Simulation summary

[PBEsol] Bi2Cs2O5 (P1), N-on-O substitution (N_O) (site 5 of 5), doped with 5% nitrogen: maximum site-projected spin moment = 0.272 μB
[BEEF-vdW] PtS6Ta2 (C2/m), Br-on-S substitution (Br_S) (site 2 of 3), 1 out of 18: N(E) within ~0.4 eV of E_F = 0.147 states/eV per atom
[r2SCAN+rVV10] HfAu2In (Fm-3m), Pb substituting for In, 1 in 8 (remark: doubtful: it includes the strain energy of another functional's geometry): substitution energy E_sub = 1.39 eV
[PBEsol] C6Cs2FeMgN6 (Fm-3m), neutral C vacancy (V_C), relative to the pure elements, supercell of 32 atoms: defect formation enthalpy ΔH_f = 3.32 eV
[r2SCAN] BeK4P2 (R-3m), Ge-on-P substitution (Ge_P), 1 out of 14: a-axis lattice constant = 5.586 Å, c = 25.31 Å, mean nearest-neighbor distance d_NN of the dopant site = 2.157 Å, change in cell volume per atom = 1.200 %
[HSE06] thallium hexafluoroantimonate(1 0 0) (C2/m), film 3.8 angstroms in thickness: ionization potential (IP) = 9.52 eV
[r2SCAN+SOC] RuSb2Y (P4/nmm): ΔE_f = -0.73 eV per atom
[MVS] CrPd4(1 1 0) (I4/m), film 8.6 angstroms in thickness (remark: not the ground state): magnetic moment per atom = 0.70 μB per atom
[PBEsol] KLi2RbSe2 (P4mm), As-on-Se substitution (As_Se) (site 2 of 2), 1 out of 8: net magnetic moment of the simulation cell (spin only) = 1 μB, maximum site-projected spin moment = 0.422 μB
[HSEsol] copper sulfate, 2D sheet (remark: doubtful): calculated largest eigenvalue gap in the neighborhood of the Fermi level = 3.368 eV
[r2SCAN+rVV10] C2Ge5PSi6Sn2 (Cm), distant pair: N(E) within ~0.4 eV of E_F = 0.153 states/eV per atom
[BLYP] CuRu(11-20) (P-6m2), film 7.8 angstroms in thickness: WF = 4.21 eV
[WC] Pd3Cu4 (R-3), Zn substituting for Cu (next to 8 Cu), 1 in 16 (remark: doubtful): N(E) within ~0.4 eV of E_F = 0.448 states/eV per atom
[PBEsol] BCo2HfRu (P2/m), Al-on-B substitution (Al_B), 1 out of 6: net magnetic moment of the simulation cell (spin only) = 5.465 μB, maximum site-projected spin moment = 0.532 μB
[r2SCAN] Al3CuPt(11-20) (P3m1), film 4.2 angstroms in thickness: WF = 4.75 eV
[r2SCAN] MgZrO3 (Pnma): atomic volume = 11.5 Å³ per atom
[HISS] MoSSe3W, neutral Se vacancy (V_Se) (site 2 of 3) in a sheet, 36-site supercell (remark: doubtful): ionization potential (IP) = 6.12 eV
[HSE06] MoV11(0 0 1) (Immm), film 6.3 angstroms in thickness: calculated VBM–CBM gap = 0.00 eV
[PBEsol] CrPd14Ga (P4/mmm), neutral Pd vacancy (site 1 of 5), 32-atom cell: N(E) within ~0.4 eV of E_F = 1.220 states/eV per atom, spin polarization around the Fermi energy = 15.89 %, maximum site-projected spin moment = 2.724 μB
[r2SCAN+SOC] Au3MnTi4 (P4/mmm), Zr-on-Ti substitution (Zr_Ti) (13-fold site), doped with 25% zirconium: N(E) within ~0.4 eV of E_F = 0.766 states/eV per atom, net magnetic moment of the simulation cell (spin only) = 1.968 μB, maximum site-projected spin moment = 0.772 μB, highest atom-resolved orbital moment m_L in absolute value = 0.007 μB
[HSE06] IrAsTe (Pca21): calculated E_g^dir = 1.933 eV
[r2SCAN+rVV10] β-Y2Si2O7 (C2/m), Ti substituting for Si, 1 in 6: substitution energy E_sub = -0.30 eV
[HSE12s] CoGa2Ru (Fm-3m): N(E) within ~0.2 eV of E_F = 0.228 states/eV per atom, mean Fermi velocity ⟨v_F⟩ = 9.363 10⁵ m/s
[r2SCAN+SOC] Au2Zn2In (I4/mmm), neutral In vacancy, 25-atom cell, from the pure elements (remark: doubtful: it includes the strain energy of another functional's geometry): defect formation enthalpy ΔH_f = 0.77 eV